r2SCAN on HSE06 geometries gives an Ag_Ga center in wurtzite GaN (#186) (charge +1, spin 3/2, about C3v symmetry, nucleus: Ga with 4 N at 1.93 to 1.95 Å, 3.24 Å from the atom with the most spin, mean of 6 alike) a ⁶⁹Ga quadrupole coupling constant of 8.37 MHz and a spin-up minus spin-down electron count in the atom's Voronoi cell of -0.001 electrons.